Simulation summary

Task: estimate the SevenNet-0 (machine-learned potential) result for KRbLiHgF6 (space group F-43m).
Answer: Debye temperature ΘD from the average sound velocity 227.8 K

Task: estimate the DFT (r2SCAN) result for a neutral O vacancy (site 2 of 3) in a sheet of CuGeO3 (30-atom cell) (remark: not the ground state).
Answer: total magnetization of the cell 6 μB and maximum site-projected spin moment 0.687 μB

Task: estimate the DFT (r2SCAN) result for Cu2 O1 Ti3 (space group P4₁32, No. 213).
Answer: a-axis length 6.690 Å

Task: estimate the DFT (PBEsol) result for ordered Ta₂W₀.₅Mo₂.₅(110) surface (space group P4/mmm, No. 123) (9.0 Å thin film).
Answer: surface energy per unit area 3.1 J/m2

Task: estimate the DFT (PBEsol) result for a neutral Cu vacancy in CsCu4Se3 (space group P4/mmm) (32-atom cell, from the pure elements).
Answer: formation energy 0.2 eV

Q: What does r2SCAN+SOC give for tysonite-type BiF₃(0001) surface (7.2 Å thin film)?
A: The IP is 8.6 eV.

Q: What does r2SCAN+rVV10 give for F6 Ni1 Rh1(101̄0) surface (space group R3̄, No. 148) (5.7 Å thin film)?
A: The IP is 8.2 eV.

Q: What does DFT (PBEsol) give for Pt at the Ir position (next to 8 Ir and 4 Ni) in Ir3 Ni4 (space group I4/mmm, No. 139) (1/15 substitution)?
A: The mean density of states in a window of roughly ±0.4 eV centred on EF is 1.560 states/eV per atom.

Task: estimate the hybrid DFT (HSE06) result for Ni2InGa2 (space group P-3m1).
Answer: calculated energy gap 0.0 eV

Task: estimate the DFT (r2SCAN) result for ordered Mg₀.₅Cd₀.₅Se₀.₇₅Te₀.₂₅(112̄0) surface (space group R3m, No. 160) (4.3 Å thin film).
Answer: IP 6.2 eV

Task: estimate the SevenNet-l3i5 (machine-learned potential) result for a neutral Te antisite on the Cd site in ordered Cd₀.₂₅Hg₀.₇₅Se₀.₇₅Te₀.₂₅ (space group R3m, No. 160) (32-atom cell, chemical potentials of the pure elements).
Answer: formation energy 1.8 eV

Task: estimate the HSE03+SOC result for In2SeS (space group P2/m) (remark: doubtful).
Answer: effective mass of electrons 0.30 m0

Task: estimate the DFT (PBEsol) result for Cr1 Ge3 Ti4(101) surface (space group I4/mcm, No. 140) (6.6 Å thin film) (remark: doubtful).
Answer: mean density of states in a window of roughly ±0.2 eV centred on EF 1.095 states/eV per atom, spin polarisation of the electronic states near the Fermi level 2.09 % and maximum site-projected spin moment 2.046 μB

Task: estimate the hybrid DFT (HSE06) result for Co1 Fe5 Ni4(110) surface (space group P4/m, No. 83) (7.9 Å thin film).
Answer: mean density of states in a window of roughly ±0.2 eV centred on EF 0.309 states/eV per atom, spin polarisation of the electronic states near the Fermi level -25.11 % and maximum site-projected spin moment 3.390 μB

Q: What does DFT-LDA give for a neutral Ca antisite on the Pt site (13-fold site) in B2 Ba2 Ca1 Pt7 (space group C2/m, No. 12) (supercell size: 36 atoms)?
A: The mean density of states in a window of roughly ±0.4 eV centred on EF is 0.307 states/eV per atom.

Task: estimate the PBEsol+D3 result for the (001) surface of K4InBr5 (space group I4/m) (6.5 Å film).
Answer: IP 5.3 eV